Simulation summary

DFT-r2SCAN predicts that a Zn atom (bonded to 4 O; 3.88 Å from the defect) (the higher in shift of 2 such) at an O vacancy (charge 0; the missing O was bonded to 4 Zn; nearest metals Zn at 1.6 Å, Zn at 1.7 Å, Zn at 1.8 Å, Zn at 2.4 Å and Zn at 3.4 Å) in a-InZnO (In:Zn = 1:2) (remark: not checked against measurements; a learned potential made the glass; with the core hole its sign may differ) has an initial-state chemical shift of the Zn 1s binding energy from its mean in the defect-free film of 0.40 eV and a Zn 1s binding energy shift without final-state effects, relative to the same atom in the absence of the defect of 0.02 eV. DFT-r2SCAN predicts that a Zn atom (bonded to 4 O; 3.18 Å from the defect) at an O vacancy (charge 0; the missing O was bonded to 1 In and 3 Zn; nearest metals Zn at 1.7 Å, Zn at 1.9 Å, Zn at 2.0 Å, In at 2.6 Å and Zn at 3.1 Å) in a-InZnO (In:Zn = 1:5) (remark: not checked against measurements; a learned potential made the glass; it may ionize in a larger cell; with the core hole its sign may differ) has an initial-state chemical shift of the Zn 1s binding energy from its mean in the defect-free film of -0.10 eV and a Zn 1s binding energy shift without final-state effects, relative to the same atom in the absence of the defect of -0.02 eV. DFT-r2SCAN predicts that a Zn atom (bonded to 4 O; 3.21 Å from the defect) at an O vacancy holding one H (charge +1; as H on metal; the missing O was bonded to 1 In and 3 Zn; nearest metals Zn at 1.7 Å, Zn at 2.2 Å, In at 2.2 Å, Zn at 2.5 Å and Zn at 3.2 Å) in a-InZnO (In:Zn = 1:3) (remark: not checked against measurements; a learned potential made the glass; without the cell's charged background, about 0.2 eV higher per unit of positive charge; with the core hole its sign may differ) has an initial-state chemical shift of the Zn 1s binding energy from its mean in the defect-free film of 0.00 eV and a Zn 1s binding energy shift without final-state effects, relative to the same atom in the absence of the defect of 0.04 eV. DFT-r2SCAN predicts that a Zn atom (bonded to 4 O; 3.90 Å from the defect) at an O vacancy (charge 0; the missing O was bonded to 2 Ga and 1 Zn; nearest metals Ga at 1.5 Å, Ga at 1.7 Å, Zn at 2.6 Å, Zn at 3.2 Å and Ga at 3.6 Å) in a-GaZnO (Ga:Zn = 2:1) (remark: not checked against measurements; a learned potential made the glass; with the core hole its sign may differ) has an initial-state chemical shift of the Zn 1s binding energy from its mean in the defect-free film of 0.25 eV and a Zn 1s binding energy shift without final-state effects, relative to the same atom in the absence of the defect of -0.14 eV. DFT-r2SCAN predicts that a Zn atom (bonded to 4 O; to 5 O without the defect; 3.49 Å from the defect) at an O vacancy (charge 0; the missing O was bonded to 1 In, 1 Ga and 1 Zn; nearest metals In at 1.3 Å, Ga at 1.7 Å, Zn at 3.2 Å, In at 3.4 Å and Zn at 3.5 Å) in amorphous In-Ga-Zn-O (In:Ga:Zn = 1:2:1) (remark: not checked against measurements; a learned potential made the glass; includes a lasting rearrangement of the glass; with the core hole its sign may differ) has an initial-state chemical shift of the Zn 1s binding energy from its mean in the defect-free film of 0.17 eV and a Zn 1s binding energy shift without final-state effects, relative to the same atom in the absence of the defect of 0.21 eV. DFT-r2SCAN predicts that a Zn atom (neighbours O at 2.01, 2.01 and 2.02 Å; H at 1.75 Å; nearest metal Ga at 2.86 Å; 1.75 Å from the defect) at an O vacancy holding two H (charge 0; as two H on metals; the missing O was bonded to 1 Ga and 3 Zn; nearest metals Ga at 1.6 Å, Zn at 2.1 Å, Zn at 2.2 Å, Zn at 2.7 Å and Zn at 3.4 Å) in amorphous In-Ga-Zn-O (In:Ga:Zn = 1:3:6) (remark: not checked against measurements; a learned potential made the glass; with the core hole its sign may differ) has an initial-state chemical shift of the Zn 1s binding energy from its mean in the defect-free film of 0.89 eV and a Zn 1s binding energy shift without final-state effects, relative to the same atom in the absence of the defect of 0.66 eV. DFT-r2SCAN gives a Zn atom (bonded to 4 O; to 5 O without the defect; 3.71 Å from the defect) at an O vacancy with one H 3.7 Å away (charge +1; as H on metal; the missing O was bonded to 3 In and 2 Zn; the metals nearest to the vacant site are Zn at 2.2 Å, In at 2.2 Å, In at 2.3 Å, In at 2.5 Å and Zn at 2.5 Å) in amorphous In-Ga-Zn-O (In:Ga:Zn = 2:1:3) (remark: not checked against measurements; a learned potential made the glass; without the cell's charged background, about 0.2 eV higher per unit of positive charge; with the core hole its sign may differ) an initial-state chemical shift of the Zn 1s binding energy from its mean in the defect-free film of -0.43 eV and a Zn 1s binding energy shift without final-state effects, relative to the same atom in the absence of the defect of 0.07 eV. DFT-r2SCAN gives a Zn atom (neighbours O at 1.90, 1.97 and 1.98 Å; H at 1.72 Å; nearest metal Ga at 3.01 Å; 1.72 Å from the defect) at an O vacancy holding two H (charge 0; as two H on metals; the missing O was bonded to 1 In, 1 Ga and 1 Zn; nearest metals Ga at 1.7 Å, Zn at 2.0 Å, In at 2.6 Å, Zn at 3.0 Å and In at 3.6 Å) in low-density amorphous InGaZnO4 (5.24 g/cm³) (remark: not checked against measurements; a learned potential made the glass; includes a lasting rearrangement of the glass; with the core hole its sign may differ) an initial-state chemical shift of the Zn 1s binding energy from its mean in the defect-free film of 0.18 eV and a Zn 1s binding energy shift without final-state effects, relative to the same atom in the absence of the defect of -0.05 eV. DFT-r2SCAN predicts that a Zn atom (bonded to 4 O; 3.64 Å from the defect) at interstitial H (charge -1; as H on metal; nearest metals Zn at 1.6 Å, Zn at 1.8 Å, Zn at 3.0 Å, Zn at 3.0 Å and Zn at 3.2 Å) in a-GaZnO (Ga:Zn = 1:5) (remark: not checked against measurements; a learned potential made the glass; usually not the lowest form at this charge; without the cell's charged background, about 0.2 eV higher per unit of positive charge; with the core hole its sign may differ) has an initial-state chemical shift of the Zn 1s binding energy from its mean in the defect-free film of -0.12 eV and a Zn 1s binding energy shift without final-state effects, relative to the same atom in the absence of the defect of -0.14 eV. DFT-r2SCAN gives a Zn atom (bonded to 4 O; 3.92 Å from the defect) at an O vacancy holding two H (charge 0; as two H on metals; the missing O was bonded to 1 Ga and 3 Zn; nearest metals Zn at 1.7 Å, Zn at 2.0 Å, Ga at 2.3 Å, Zn at 2.9 Å and Ga at 3.2 Å) in amorphous In-Ga-Zn oxide (In:Ga:Zn = 1:3:2) (remark: not checked against measurements; a learned potential made the glass; with the core hole its sign may differ) an initial-state chemical shift of the Zn 1s binding energy from its mean in the defect-free film of -0.74 eV and a Zn 1s binding energy shift without final-state effects, relative to the same atom in the absence of the defect of -0.74 eV. DFT-r2SCAN predicts that a Zn atom (bonded to 4 O; 3.41 Å from the defect) at an O vacancy (charge 0; the missing O was bonded to 3 Ga; nearest metals Ga at 1.6 Å, Ga at 1.7 Å, Ga at 2.4 Å, Zn at 3.0 Å and Zn at 3.4 Å) in amorphous Ga-Zn oxide (Ga:Zn = 1:1) (remark: not checked against measurements; a learned potential made the glass; with the core hole its sign may differ) has an initial-state chemical shift of the Zn 1s binding energy from its mean in the defect-free film of 0.30 eV and a Zn 1s binding energy shift without final-state effects, relative to the same atom in the absence of the defect of 0.27 eV. DFT-r2SCAN gives a Zn atom (with a share of the trapped electrons; neighbours O at 1.98, 1.98 and 2.16 Å; nearest metal Zn at 2.51 Å; 1.51 Å from the defect) at an O vacancy (charge 0; the missing O was bonded to 1 In and 3 Zn; nearest metals Zn at 1.5 Å, Zn at 1.6 Å, Zn at 1.6 Å, In at 2.4 Å and Zn at 3.6 Å) in amorphous In-Ga-Zn-O (In:Ga:Zn = 1:1:4) (remark: not checked against measurements; a learned potential made the glass; with the core hole its sign may differ) an initial-state chemical shift of the Zn 1s binding energy from its mean in the defect-free film of 1.16 eV and a Zn 1s binding energy shift without final-state effects, relative to the same atom in the absence of the defect of 0.97 eV. DFT-r2SCAN gives a Zn atom (bonded to 4 O; 1.97 Å from the defect) at an O vacancy (charge +2; the missing O was bonded to 1 Ga and 2 Zn; nearest metals Zn at 2.0 Å, Ga at 2.0 Å, Zn at 2.2 Å, Ga at 3.2 Å and Zn at 3.2 Å) in a-GaZnO (Ga:Zn = 1:2) (remark: not checked against measurements; a learned potential made the glass; includes a lasting rearrangement of the glass; without the cell's charged background, about 0.2 eV higher per unit of positive charge; with the core hole its sign may differ) an initial-state chemical shift of the Zn 1s binding energy from its mean in the defect-free film of -0.19 eV and a Zn 1s binding energy shift without final-state effects, relative to the same atom in the absence of the defect of 0.34 eV. DFT-r2SCAN gives a Zn atom (bonded to 4 O; 3.94 Å from the defect) at an O vacancy holding two H (charge 0; as two H on metals; the missing O was bonded to 2 In, 1 Ga and 1 Zn; nearest metals In at 2.0 Å, In at 2.2 Å, Ga at 2.3 Å, Zn at 2.8 Å and Ga at 3.3 Å) in amorphous In-Ga-Zn-O (In:Ga:Zn = 3:1:2) (remark: not checked against measurements; a learned potential made the glass; includes a lasting rearrangement of the glass; with the core hole its sign may differ) an initial-state chemical shift of the Zn 1s binding energy from its mean in the defect-free film of -0.24 eV and a Zn 1s binding energy shift without final-state effects, relative to the same atom in the absence of the defect of 0.00 eV. DFT-r2SCAN predicts that a Zn atom (neighbours O at 1.99, 2.06, 2.08, 2.10 and 2.27 Å; nearest metal In at 2.82 Å) in amorphous In-Zn oxide (In:Zn = 2:1) (defect-free, quenched sample 4) (remark: not checked against measurements; a learned potential made the glass) has an initial-state chemical shift of the Zn 1s binding energy from its mean in the defect-free film of -0.19 eV. DFT-r2SCAN predicts that a Zn atom (bonded to 4 O; 2.76 Å from the defect) at an O vacancy (charge +2; the missing O was bonded to 2 In and 2 Zn; nearest metals Zn at 2.3 Å, In at 2.3 Å, In at 2.3 Å, Zn at 2.8 Å and Zn at 3.2 Å) in amorphous In-Ga-Zn oxide (In:Ga:Zn = 1:1:2) (remark: not checked against measurements; a learned potential made the glass; without the cell's charged background, about 0.2 eV higher per unit of positive charge; with the core hole its sign may differ) has an initial-state chemical shift of the Zn 1s binding energy from its mean in the defect-free film of 0.81 eV and a Zn 1s binding energy shift without final-state effects, relative to the same atom in the absence of the defect of 0.83 eV. DFT-r2SCAN gives a Zn atom (neighbours O at 1.91, 1.96, 2.02 and 2.05 Å; nearest metal Ga at 2.72 Å) in a-GaZnO (Ga:Zn = 5:1) (defect-free, melt-quenched sample 6) (remark: not checked against measurements; a learned potential made the glass) an initial-state chemical shift of the Zn 1s binding energy from its mean in the defect-free film of 0.07 eV. DFT-r2SCAN gives a Zn atom (bonded to 4 O; 2.89 Å from the defect) at interstitial H (charge -1; as H on metal; nearest metals Zn at 1.7 Å, Ga at 2.0 Å, In at 2.2 Å, In at 2.3 Å and Zn at 2.9 Å) in amorphous In-Ga-Zn-O (In:Ga:Zn = 2:3:1) (remark: not checked against measurements; a learned potential made the glass; usually not the lowest form at this charge; without the cell's charged background, about 0.2 eV higher per unit of positive charge; with the core hole its sign may differ) an initial-state chemical shift of the Zn 1s binding energy from its mean in the defect-free film of 0.05 eV and a Zn 1s binding energy shift without final-state effects, relative to the same atom in the absence of the defect of 0.10 eV. DFT-r2SCAN predicts that a Zn atom (neighbours O at 1.92, 2.00 and 2.01 Å; H at 1.56 Å; nearest metal In at 2.89 Å; 1.56 Å from the defect) at interstitial H (charge -1; as H on metal; nearest metals Zn at 1.6 Å, In at 2.0 Å, Zn at 2.4 Å, Zn at 2.6 Å and Zn at 3.2 Å) in amorphous In-Ga-Zn-O (In:Ga:Zn = 5:1:6) (remark: not checked against measurements; a learned potential made the glass; usually not the lowest form at this charge; includes a lasting rearrangement of the glass; without the cell's charged background, about 0.2 eV higher per unit of positive charge; with the core hole its sign may differ) has an initial-state chemical shift of the Zn 1s binding energy from its mean in the defect-free film of 0.70 eV and a Zn 1s binding energy shift without final-state effects, relative to the same atom in the absence of the defect of 0.47 eV. DFT-r2SCAN predicts that a Zn atom (bonded to 4 O; 3.41 Å from the defect) at interstitial H (charge -1; as a hydroxyl; nearest metals Ga at 2.6 Å, Ga at 2.7 Å, In at 2.7 Å, In at 2.8 Å and In at 3.2 Å) in amorphous In-Ga-Zn-O (In:Ga:Zn = 3:1:1) (remark: not checked against measurements; a learned potential made the glass; metals trap two of the electrons, and in HSE06 such forms are almost never as stable as charge +1; without the cell's charged background, about 0.2 eV higher per unit of positive charge; with the core hole its sign may differ) has an initial-state chemical shift of the Zn 1s binding energy from its mean in the defect-free film of 0.40 eV and a Zn 1s binding energy shift without final-state effects, relative to the same atom in the absence of the defect of 0.08 eV. DFT-r2SCAN gives a Zn atom (neighbours O at 1.92, 2.00 and 2.02 Å; H at 1.63 Å; nearest metal In at 3.05 Å; 1.63 Å from the defect) at an O vacancy holding one H (charge +1; as H on metal; the missing O was bonded to 3 In and 1 Zn; nearest metals In at 1.8 Å, Zn at 2.0 Å, In at 2.2 Å, Ga at 3.5 Å and Zn at 3.7 Å) in amorphous In-Ga-Zn-O (In:Ga:Zn = 2:1:2) (remark: not checked against measurements; a learned potential made the glass; includes a lasting rearrangement of the glass; without the cell's charged background, about 0.2 eV higher per unit of positive charge; with the core hole its sign may differ) an initial-state chemical shift of the Zn 1s binding energy from its mean in the defect-free film of 0.56 eV and a Zn 1s binding energy shift without final-state effects, relative to the same atom in the absence of the defect of 0.39 eV. DFT-r2SCAN gives a Zn atom (bonded to 4 O; 3.66 Å from the defect) (the lower in shift of 2 such) at an O vacancy holding one H (charge -1; as H on metal; the missing O was bonded to 1 In and 2 Zn; nearest metals Zn at 1.7 Å, Zn at 1.9 Å, In at 2.1 Å, Zn at 3.3 Å and Zn at 3.5 Å) in a-InZnO (In:Zn = 1:1) (remark: not checked against measurements; a learned potential made the glass; it may ionize in a larger cell; metals trap two of the electrons, and in HSE06 such forms are almost never as stable as charge +1; without the cell's charged background, about 0.2 eV higher per unit of positive charge; with the core hole its sign may differ) an initial-state chemical shift of the Zn 1s binding energy from its mean in the defect-free film of 0.07 eV and a Zn 1s binding energy shift without final-state effects, relative to the same atom in the absence of the defect of 0.04 eV.